Calculated properties

Cu at the Σ7 (0001) twist grain boundary in hcp Ru, substituting for Ru 3.2 Å from the boundary plane, one solute atom per 1.33 nm² by DFT (r2SCAN) (remark: this method missed its lab check) -> segregation energy relative to a substitutional site in bulk Ru (negative = favorable segregation) 0.05 eV
cubic Ga1 Ni2 V1 [Fm-3m, No. 225], structure optimized with r2SCAN by r²SCAN + SOC + Boltzmann transport with a constant mean free path (remark: not checked against measurements; the lattice has imaginary phonons at 295 K in one or more functionals) -> orbital contribution to the transverse MR ratio (3-axis avg., B·λ = 100 T·nm) 0.47 %, orbital contribution to the transverse MR ratio (3-axis avg., B·λ = 1000 T·nm) 30 %, orbital Δρ/ρ (B ∥ I, three-axis average, Bℓ = 100 T nm) 0.15 %, orbital Δρ/ρ (B ∥ I, three-axis average, Bℓ = 1000 T nm) 3.5 %
Rh [Fm-3m], Br migration by the interstitial mechanism, under 1 bar of Br2, as if the solution stayed dilute and no compound formed by RPBE + harmonic transition-state theory on rescaled r²SCAN geometries and vibrations (remark: not checked against measurements; the small cell strains the interstitial, raising its energy; the small cell strains the saddle, raising its energy) -> log10 permeability in atoms/(m·s) at 100 °C -91.5, log10 permeability in atoms/(m·s) at 400 °C -42.8, log10 permeability in atoms/(m·s) at 800 °C -20.1
anatase-type TiO2 containing 1 oxygen vacancy and 2 Ti-site In for every 8 formula units, most stable of the configurations tested, unstressed, P1 space group, axes in the ideal anatase setting with a ≤ b by PBEsol on r²SCAN+rVV10 geometries (remark: not checked against measurements; the anatase cell is probably only metastable; the anatase cell is partly reconstructed) -> average Born effective charge of Ti along the a axis 5.22 e, mean Born charge of titanium in the b direction 4.78 e, average Born effective charge of Ti along the c axis 4.96 e, average Born effective charge of In along the a axis 3.86 e, mean Born charge of indium in the b direction 3.74 e, average Born effective charge of In along the c axis 4.07 e
hexagonal Be1 O1 [P6_3mc, No. 186], shear displacement of 1/3[2-1-10] across the (0001) slip plane, shuffle-type slip plane by LDA on r²SCAN geometries (remark: not checked against measurements) -> unstable stacking-fault energy, relaxed only along the normal 2868 mJ/m²
amorphous HfO2 with 6.7 OH per nm², reaction O-H* + benzaldehyde → O-(benzaldehyde·H)*, 1.19 nm² cell by ωB97M-V//r²SCAN+rVV10 (remark: r2SCAN+rVV10 missed its lab check on barriers; one patch of a glass that a learned potential made) -> energy barrier with respect to the adsorbed state 1.22 eV, E_TS − E(separated reactants) -0.26 eV
InGaZnO4 in the amorphous phase, Ga atom (bonded to 5 O; 2.42 Å from the defect) at interstitial H (charge -1; as H on metal; nearest metals In at 1.7 Å, Ga at 2.4 Å, In at 2.6 Å, In at 3.1 Å and In at 3.2 Å) by DFT (r2SCAN) (remark: such values missed their lab check; a learned potential made the glass; usually not the lowest form at this charge) -> ⁷¹Ga quadrupolar coupling constant C_Q 18.5 MHz, asymmetry η_Q of the quadrupole coupling tensor 0.47
O1 Zn1, palladium at an interstitial site by DD-RSH-CAM (remark: a lower state may be missing; a further charge may be stable; a charge may not be stable; this method missed its lab check) -> max. stable charge state q 4 e
gaseous BH3, name: borane by ωB97M-V without VV10//ωB97X-D3(BJ) -> electric dipole moment 0.00 D
InAs (F-43m) with Zn on 1.56% of the In sites (2.8×10²⁰ cm⁻³), periodic array of neutral dopants, at the undoped r2SCAN+rVV10 lattice, no spin-orbit coupling by DFT (r2SCAN) (remark: the same calculation in HSE06 missed its lab check) -> upward shift of the absorption onset energy 0.244 eV, optical (conductivity) effective mass of holes 0.475 m_e, bare plasma frequency ω_p 0.898 eV
F on O's site in amorphous Ga-Zn oxide (Ga:Zn = 5:1), at an O site originally bonded to Ga at 1.82 Å, Ga at 1.84 Å, Ga at 1.95 Å by HISS (remark: a learned potential made the glass; not checked against measurements; one site in one model; may include the glass's own relaxation; the ion has left its site, so it's more like an interstitial near a neutral vacancy) -> (1-/1+) CTL below the CBM 0.49 eV
Mo(110) with a terrace F coverage of 0.9 nm⁻², etch step *MoOF + *F → MoOF2(g) (the Mo is an adatom, and takes F from the terrace), simulation cell with a 1.12 nm² cross-section parallel to the surface by RPBE//r²SCAN+rVV10 (remark: not checked against measurements) -> reaction energy excluding product desorption 0.31 eV
a-SiO2 (4.1 Si-CH3/nm²), intact adsorbed TaCl5, surface coverage 0.69 nm⁻² by r²SCAN on r²SCAN+rVV10 geometries (remark: one small patch, and a learned potential made the glass) -> ΔE_vac (adsorbate-covered minus adsorbate-free surface) 0.53 eV
Cl-covered Si(001)-2×1, reaction AsH3(g) + Cl* → AsH2* + HCl(g) (exchange with a surface group; the two bonds swap partners) at a surface Ge atom next to Si, 2.36 nm² cell by RPBE//r²SCAN+rVV10 (remark: not checked against measurements; includes a rearrangement after desorption) -> desorption energy of the gas-phase product -0.97 eV
perovskite phase of CaZrO3, (001)-oriented film under 0% biaxial strain, Pnma phase by r²SCAN+rVV10 (remark: not checked against measurements) -> deformation energy vs. the unstressed lattice -0.1 meV per formula unit, average biaxial stress (+ tensile, − compressive) 0.0 GPa
cubic Al1 Ru1 [Pm-3m, No. 221], vacancy-mediated migration of germanium, Al-site substitutional–vacancy pair, vacancy also on the Al site by PBEsol on r²SCAN geometries (remark: not checked against measurements; a structure wasn't relaxed in its final electronic state; an upper bound; activation energies built on it missed their lab check) -> migration energy for three-dimensional diffusion 3.18 eV, maximum saddle-point energy of the dopant-moving jumps, with the lowest dopant–vacancy pair as zero 2.75 eV
bixbyite In2O3, chlorine at an interstitial site, ground-state configuration along the migration path by DFT (r2SCAN) (remark: a rival form or path lies close; not checked against measurements) -> min eig(P_ij), elastic dipole tensor, q = +1, E_F − E_VBM = 0 (positive for expansion) 15.2 eV, middle eigenvalue of the elastic dipole tensor, charge state +1, E_F at the valence band maximum (positive for lattice expansion) 20.9 eV, P_1 in the +1 charge state for E_F = E_v (elastic dipole principal values ordered P_1 ≥ P_2 ≥ P_3, positive for dilatation of the crystal) 29.1 eV
Si3Ge (P-4m2) at a substitutional As doping level of 1.5×10²¹/cm³ (12.5% of Ge positions), ordered alloy, neutral dopants in a periodic supercell, undoped r2SCAN lattice parameters, without SOC by LAK on r²SCAN geometries (remark: not checked against measurements) -> electron–dopant scattering potential (rms matrix element × cell volume) for states 1.14 Å⁻¹ apart and 0.20 eV from the band edge 63 eV Å³
aqueous-phase [MnF2(H2O)4]+, octahedrally coordinated, four unpaired electrons, S = 2 by ωB97M-V/SMD//B3LYP-D4 with 12 explicit outer waters -> total charge on the outer waters from IAO population analysis 0.52 e
an extra Co atom in porous organosilicate glass (SiCOH) with two methyl groups to three Si, charge +1, mean over cells by DFT (r2SCAN) (remark: not checked against measurements; the glass is a bond-switching model; a saddle is unconfirmed; a lower path may be missing) -> barrier to diffuse 10 Å from its lowest-energy site 0.86 eV
Al2O3 on Ga-terminated GaAs(001), Al atom (bonded to 5 O at 1.82 to 1.93 Å; 6.4 Å into the amorphous Al2O3 from the interface) in a stack by PBEsol ΔSCF on HSE06 geometries (remark: atoms' shifts narrowly missed their lab check; one small model of the interface; the frozen core made Al's shifts 12% off in test molecules) -> core-level shift (CLS) of Al 2p from its mean binding energy at interior sites of the amorphous Al2O3 0.84 eV, Al 2p binding-energy shift in the initial-state approximation, referenced to the mean line inside the amorphous Al2O3 layer 0.84 eV, screening contribution to the Al 2p binding energy shift relative to the average in the amorphous Al2O3 interior 0.00 eV
SiH3CH3 on W(110) by r²SCAN+rVV10//rev-vdW-DF2 (remark: the same calculation in rev-vdW-DF2 missed its lab check) -> adsorption energy ΔE_ads (exothermic negative) -3.32 eV, formation energy E_f with respect to gaseous CH4, SiH4 and H2 -3.07 eV
clean (111) surface of aluminum, Mo atom (in Cl3MoO; bonded to O and 3 Cl, and to 3 Al of the surface) of the adsorbed product of the step MoOCl4 → MoOCl3* + Cl*, surface coverage 0.91 nm⁻² by PBEsol ΔSCF on r²SCAN+rVV10 geometries (remark: not checked against measurements; the product may have lower forms; less sure for a transition metal in a compound) -> vacuum-referenced Mo 3d5/2 BE shift (WF of the adsorbate-free surface added) from Mo coordinated to O and 4 Cl in MoOCl4 vapor -6.79 eV
tetragonal Nb1 P1 [I4_1md, No. 109], isolated [100] nanowire with a diameter of 1.21 nm, made, 24 atoms/cell, cell formula Nb12P12, 300 K, I ∥ wire axis, site-projected within atomic spheres by DFT (r2SCAN) (remark: magnetic here, unlike the bulk, perhaps spuriously) -> ballistic conductance fraction at undercoordinated sites 68.0 %
two paired substitutional Sc on Ga sites at the 180° domain boundary on the (21-30) plane in wurtzite GaN, IDB* wall with one kink per 2.5 unit cells, moving by kink propagation, q = 0, defect sites (0.333, 0.667, 0) and (-0.667, -0.333, 0) in the non-polar parent cell, wall area per defect 87 Å² by r²SCAN+rVV10 -> min. Sc bond length (most stable DW site) 2.03 Å, AIM charge of Sc (Bader partitioning) at its optimal site at the domain wall 1.89 e, minimum Sc bond length in the lower-energy domain 2.04 Å, Bader charge of Sc in its preferred domain 1.89 e
amorphous indium gallium zinc oxide with an atomic ratio of In:Ga:Zn = 5:1:3, In atom (neighbours O at 2.11, 2.18, 2.19, 2.19, 2.28 and 2.52 Å; nearest metal Zn at 3.03 Å; 4.16 Å from the defect) at interstitial H (charge 0; as H on metal; nearest metals Zn at 1.7 Å, In at 2.2 Å, Zn at 2.6 Å, Ga at 3.0 Å and Ga at 3.2 Å) by HSE06 on r²SCAN geometries (remark: a learned potential made the glass; the structure isn't a minimum in HSE06; this form is never the stable one in HSE06) -> local s spin magnetization inside the PAW sphere -0.001 electrons, atomic p spin population (PAW sphere) 0.001 electrons, d spin density integrated over the atom's PAW sphere 0.000 electrons
amorphous Al2O3 with 7.2 OH per nm², MoO2Cl2 adsorbed on a full inhibitor layer of benzotriazole (bound by benzotriazole + OH* → C6H4N3* + H2O; 3.6 per nm²), 1.11 nm² cell, gas at 10 Pa by transition-state theory on r²SCAN+rVV10 (remark: not checked against measurements; one patch of a glass that a learned potential made; the slab has a lower form; with estimated vibrations) -> lg θ_eq for molecular adsorption at 400 °C, with no reactions considered -9.6
the reaction cyclo[C(CHCH3)CHCHCHCH]* → cyclo[C(CHCH2)CHCHCHCH]* + H* on Ni(111) by rev-vdW-DF2 (remark: not checked against measurements) -> reaction energy with each species adsorbed separately -0.19 eV
Si, substitutional iron, total magnetic moment 4 μB for q = 0 and 5 μB for q = -1 by DFT (r2SCAN) (remark: the spin is unsure; such values missed their lab check) -> Franck–Condon relaxation energy in charge state 0 after a vertical transition from charge state -1 0.05 eV, Huang–Rhys factor in charge state 0, starting from the geometry of charge state -1 2.9, effective vibrational energy ħΩ of the charge 0 state along the 0/-1 configuration coordinate 19 meV, Franck–Condon relaxation energy in charge state -1 after a vertical transition from charge state 0 0.07 eV, Huang–Rhys factor in charge state -1, starting from the geometry of charge state 0 3.5, effective vibrational energy ħΩ of the charge -1 state along the 0/-1 configuration coordinate 20 meV
Ce-doped t-Hf0.5Zr0.5O2 (P42/nmc, 18.8% Ce on cation sites), fully relaxed, single Hf13Zr13Ce6O64 SQS by HSE06 on r²SCAN+rVV10 geometries (remark: not checked against measurements; the tetragonal cell is distorted, and is tetragonal only on average) -> top of the occupied states relative to that of the polar Pca2_1 phase, anion-aligned -0.08 eV, anion-aligned conduction band edge, with the polar Pca21 phase's conduction band edge as zero -0.06 eV
amorphous indium gallium zinc oxide with an atomic ratio of In:Ga:Zn = 3:1:2, 12 Ga atoms, quenched, defect-free, sample ID 2 by r²SCAN with semicore states (remark: such values missed their lab check; a learned potential made the glass) -> all-site mean magnitude of C_Q (eQV_zz/h) for ⁷¹Ga 18.9 MHz, average magnitude of C_Q(⁷¹Ga) for the 6 Ga atoms bonded to 4 O 20.3 MHz, average magnitude of C_Q(⁷¹Ga) for the 5 Ga atoms bonded to 5 O 16.9 MHz
AlN(10-10) with each topmost Al capped by one NH2 and each topmost N by one H, etch step *Al + *NH2 + HF(g) → *Al-F + NH3(g) (HF turning NH2 into NH3), computational cell spanning 0.93 nm² in the surface plane by RPBE//r²SCAN+rVV10 (remark: not checked against measurements) -> reaction energy from separated reactants to separated products -1.57 eV, energy of reaction from infinitely separated reactants to surface-bound products prior to desorption -1.53 eV, desorption energy of the gas-phase product -0.04 eV